[DFT-r2SCAN] ScTiFeCo (space group F-43m): mean Bader atomic volume of scandium = 9.9 Å³, mean Bader atomic volume of titanium = 10.7 Å³, mean Bader atomic volume of iron = 17.8 Å³, mean Bader atomic volume of cobalt = 17.8 Å³
[DFT-r2SCAN] Ba2SrUO6 (space group P21/c): mean Bader atomic volume of barium = 24.6 Å³, mean Bader atomic volume of strontium = 16.3 Å³, mean Bader atomic volume of uranium = 14.0 Å³, mean Bader atomic volume of oxygen = 15.8 Å³
[DFT-r2SCAN] ZrNiSi (space group P21/m): mean Bader atomic volume of zirconium = 13.5 Å³, mean Bader atomic volume of nickel = 13.8 Å³, mean Bader atomic volume of silicon = 17.2 Å³
[DFT-r2SCAN] SrZn3Al (space group I4mm): mean Bader atomic volume of strontium = 19.4 Å³, mean Bader atomic volume of zinc = 21.7 Å³, mean Bader atomic volume of aluminum = 18.3 Å³
[r2SCAN+U] CsV3F9 (space group P6/mmm): mean Bader atomic volume of cesium = 34.7 Å³, mean Bader atomic volume of vanadium = 8.5 Å³, mean Bader atomic volume of fluorine = 14.7 Å³
[r2SCAN+U+rVV10] C4H14N2O10Te2V2 (space group P-1): mean Bader atomic volume of nitrogen = 13.0 Å³, mean Bader atomic volume of hydrogen = 4.5 Å³, mean Bader atomic volume of vanadium = 7.5 Å³, mean Bader atomic volume of carbon = 7.8 Å³, mean Bader atomic volume of oxygen = 16.0 Å³, mean Bader atomic volume of tellurium = 17.0 Å³
[DFT-r2SCAN] layered perovskite Li2SrTa2O7 (space group Cmcm): mean Bader atomic volume of lithium = 3.1 Å³, mean Bader atomic volume of strontium = 15.3 Å³, mean Bader atomic volume of tantalum = 9.0 Å³, mean Bader atomic volume of oxygen = 14.5 Å³
[DFT-r2SCAN] TiNiRhIn (space group I-4m2): mean Bader atomic volume of titanium = 10.0 Å³, mean Bader atomic volume of nickel = 14.2 Å³, mean Bader atomic volume of rhodium = 19.1 Å³, mean Bader atomic volume of indium = 15.9 Å³
[DFT-r2SCAN] TaCrPd6 (space group P4/mmm): mean Bader atomic volume of tantalum = 12.6 Å³, mean Bader atomic volume of chromium = 11.4 Å³, mean Bader atomic volume of palladium = 16.1 Å³
[DFT-r2SCAN] Ca2Ir2ZnGe3 (space group Cm): mean Bader atomic volume of calcium = 13.4 Å³, mean Bader atomic volume of iridium = 24.1 Å³, mean Bader atomic volume of zinc = 17.1 Å³, mean Bader atomic volume of germanium = 19.7 Å³
[r2SCAN+rVV10] Ba3SiF (space group C2/m): mean Bader atomic volume of barium = 41.9 Å³, mean Bader atomic volume of silicon = 39.9 Å³, mean Bader atomic volume of fluorine = 17.0 Å³
[DFT-r2SCAN] Pt2Cu3Au (space group P4/mmm): mean Bader atomic volume of platinum = 17.1 Å³, mean Bader atomic volume of copper = 10.3 Å³, mean Bader atomic volume of gold = 17.6 Å³
[DFT-r2SCAN] KEu2TaO6 (space group C2/m): mean Bader atomic volume of potassium = 17.3 Å³, mean Bader atomic volume of europium = 15.2 Å³, mean Bader atomic volume of tantalum = 10.5 Å³, mean Bader atomic volume of oxygen = 14.6 Å³
[DFT-r2SCAN] Cu6SnGe (space group Pmm2): mean Bader atomic volume of copper = 12.1 Å³, mean Bader atomic volume of tin = 17.6 Å³, mean Bader atomic volume of germanium = 15.5 Å³
[DFT-r2SCAN] La3Y3MgS8 (space group R-3m): mean Bader atomic volume of lanthanum = 22.4 Å³, mean Bader atomic volume of yttrium = 15.1 Å³, mean Bader atomic volume of magnesium = 5.9 Å³, mean Bader atomic volume of sulfur = 30.4 Å³
[r2SCAN+rVV10] C22H28CoN2O10 (space group P-1): mean Bader atomic volume of nitrogen = 13.2 Å³, mean Bader atomic volume of hydrogen = 4.9 Å³, mean Bader atomic volume of cobalt = 9.5 Å³, mean Bader atomic volume of carbon = 10.0 Å³, mean Bader atomic volume of oxygen = 16.7 Å³
[DFT-r2SCAN] TiSnAs (space group P4/nmm): mean Bader atomic volume of titanium = 10.7 Å³, mean Bader atomic volume of tin = 26.8 Å³, mean Bader atomic volume of arsenic = 25.4 Å³
[DFT-r2SCAN] Ti3Nb2Mo (space group P21/m): mean Bader atomic volume of titanium = 12.2 Å³, mean Bader atomic volume of niobium = 20.4 Å³, mean Bader atomic volume of molybdenum = 24.4 Å³
[DFT-r2SCAN] Pd2Bi (space group Cmcm): mean Bader atomic volume of palladium = 17.6 Å³, mean Bader atomic volume of bismuth = 20.7 Å³
[r2SCAN+U+rVV10] Ni2(SeO3)(SeO4) (space group Cm): mean Bader atomic volume of nickel = 9.2 Å³, mean Bader atomic volume of selenium = 13.4 Å³, mean Bader atomic volume of oxygen = 16.3 Å³
[r2SCAN+rVV10] C13H10CrO5S (space group P-1): mean Bader atomic volume of chromium = 8.2 Å³, mean Bader atomic volume of hydrogen = 6.3 Å³, mean Bader atomic volume of carbon = 10.6 Å³, mean Bader atomic volume of oxygen = 18.3 Å³, mean Bader atomic volume of sulfur = 20.7 Å³
[DFT-r2SCAN] MgIn2GeN4 (space group I-42m): mean Bader atomic volume of magnesium = 5.5 Å³, mean Bader atomic volume of indium = 15.2 Å³, mean Bader atomic volume of germanium = 9.1 Å³, mean Bader atomic volume of nitrogen = 15.9 Å³
[DFT-r2SCAN] Y5ScAl6 (space group Immm): mean Bader atomic volume of yttrium = 17.6 Å³, mean Bader atomic volume of scandium = 13.3 Å³, mean Bader atomic volume of aluminum = 28.4 Å³
[DFT-r2SCAN] CrFeRu2 (space group Amm2): mean Bader atomic volume of chromium = 10.0 Å³, mean Bader atomic volume of iron = 10.8 Å³, mean Bader atomic volume of ruthenium = 15.4 Å³